Calculations on the (11-20) face of Ti<sub>4</sub>AlSiC<sub>2</sub> (space group P-6m2) (t<sub>film</sub> = 6.1 Å) with r²SCAN yield a density of states within about 0.2 eV of the Fermi level of 0.634 states/eV per atom.
With PBEsol, we obtain for HgIn<sub>2</sub>PbI<sub>2</sub>Cl<sub>2</sub> (space group Cm) a formation energy of -0.69 eV/atom.
Calculations on a neutral Ge vacancy in Ti3VSi2Ge2 (space group Pmmm) (32-atom cell, from the pure elements) with r2SCAN+SOC yield a formation energy of 2.02 eV.
Calculations on LaCoPdSb<sub>2</sub> (lanthanum cobalt palladium antimonide) (space group P4/nmm) with r²SCAN yield a volume of 21.0 Å³/atom.
With PBEsol, we obtain for the (010) surface of VWMo2Si8 (space group Cmm2) (7.8 Å film) a surface energy of 2.58 J/m2.
With LDA, we obtain for a neutral missing Si atom (VSi) (next to 1 Mo, 2 Nb, 5 Si and 2 W) in NbWMo<sub>2</sub>Si<sub>8</sub> (niobium tungsten molybdenum silicide) (space group I4/mmm) (supercell size: 24 atoms) a density of states within about 0.4 eV of the Fermi level of 0.407 states/eV per atom.
With r²SCAN, we obtain for a P atom occupying a Mg lattice site (PMg) (site 1 of 2) in β-magnesium molybdate (12.5% P substitution) (remark: doubtful: differences from other cells or methods may come from unequal k-meshes, smearings or other settings) a largest spin moment on one atom of 0.464 μB.
With HSE06, we obtain for a F atom occupying a N lattice site (FN) in pyrite-type platinum pernitride (1 in every 16 substituted) (remark: doubtful: the moment doesn't fit the electron count, so bands are partly filled on this k-mesh) a calculated widest gap near the Fermi level of 0.545 eV, a calculated gap between filled and empty levels of 0.000 eV, a net spin moment of the cell of 1.5 μB and a largest spin moment on one atom of 0.635 μB.
With r²SCAN, we obtain for PrFe<sub>2</sub>Si<sub>2</sub> (praseodymium iron silicide) (space group I4/mmm) (remark: doubtful: it relaxed to a cell whose proportions differ from the given one's by over 8%) a density of states within about 0.2 eV of the Fermi level of 1.186 states/eV per atom, a spin polarisation near the Fermi level of 71.47 % and a largest spin moment on one atom of 2.594 μB.
Calculations on BiSb<sub>3</sub>V<sub>4</sub>O<sub>16</sub> (space group P2) with HSE06 yield a density of 5.289 g/cm³, a mean distance to the nearest neighbour of 1.784 Å, a lattice constant a of 4.995 Å, a lattice constant c of 5.325 Å, a β of the conventional cell of 90.17 ° and a mean distance from Bi to its 8 nearest neighbours of 2.500 Å.
With r2SCAN+SOC, we obtain for a Cu atom occupying an Ag lattice site (CuAg) in SrAg<sub>2</sub>Al<sub>3</sub> intermetallic (space group P6/mmm) (1 in every 12 substituted) (remark: doubtful: it includes the strain energy of another functional's geometry) a substitution energy of 0.04 eV.
Calculations on a Bi atom occupying a Ge lattice site (BiGe) in TiMoSiGe (space group Pmm2) (1 in every 8 substituted) with HSE06 yield a substitution energy of 1.65 eV.
With PET-OMat-S (machine-learned potential), we obtain for a Na atom occupying a Ca lattice site (NaCa) (16-fold site) in Ca<sub>3</sub>PdZn<sub>8</sub> intermetallic (space group C2/m) (1 in every 9 substituted) a substitution energy of 0.73 eV.
With MACE-MPA-0 (machine-learned potential), we obtain for HgPbSSe (space group P2/m) a highest zone-centre vibration of the computed cell of 334.8 cm⁻¹.
Calculations on Au substituting for Pd (next to 4 Ag, 2 Nb and 6 Pd) in NbPd5Ag2 (space group I4/mmm) (1 in 20) with optB88-vdW (remark: doubtful: it includes the strain energy of another functional's geometry) yield a substitution energy of 0.17 eV.
Calculations on MgCd3Te4 (space group P-43m) with HSE06 yield a longitudinal speed of sound in a polycrystal of 3.343 km/s, a transverse speed of sound in a polycrystal of 1.653 km/s and an elastic Debye temperature of 169.0 K.
Calculations on Ru<sub>3</sub>Ge (ruthenium germanide) (space group P6<sub>3</sub>/mmc) with PET-OMAD-S (machine-learned potential) yield a shear modulus (Hill average) of 81.88 GPa, a Young's modulus (Hill average) of 223.5 GPa, an elastic constant C11 of 378.7 GPa, an elastic constant C12 of 219.9 GPa, an elastic constant C13 of 214.7 GPa and an elastic constant C33 of 426.3 GPa.
Calculations on ordered CdS<sub>0.6</sub>Se<sub>0.4</sub> (space group Immm) with r²SCAN yield a formation energy of -0.71 eV/atom.
With PET-MAD-S 1.6 (machine-learned potential), we obtain for a neutral Pd vacancy (13-fold site) in Pd4Sn (space group Fdd2) (30-atom cell, Pd-rich) a formation energy of 1.03 eV.
With r²SCAN, we obtain for a neutral Fe vacancy (site 3 of 3) in Fe5Pt2Ni (space group Pbam) (32-atom cell) a mean outward shift of the defect site's first shell of neighbours of -0.043 Å and a largest shift of a host atom of 0.248 Å.
With PET-OMat-S (machine-learned potential), we obtain for a C atom occupying a P lattice site (CP) in IrPTe (space group P2<sub>1</sub>/c) (1 in every 8 substituted) a substitution energy of 3.93 eV.
With LDA+U, we obtain for a Gd atom occupying an In lattice site (GdIn) in cadmium indate (space group I4<sub>1</sub>/amd) (1 in every 8 substituted) a net spin moment of the cell of 7 μB and a largest spin moment on one atom of 6.853 μB.
With r²SCAN, we obtain for InGaAsSb (space group Pmn2<sub>1</sub>) a lattice constant a of 4.305 Å, a lattice constant b of 8.718 Å and a lattice constant c of 6.078 Å.
Calculations on a Sn atom occupying an In lattice site (SnIn) in NaAg<sub>2</sub>InCl<sub>6</sub> (sodium silver indium chloride) (space group R3) (1 in every 4 substituted) with HSE06 (remark: doubtful) yield a calculated widest gap near the Fermi level of 1.294 eV.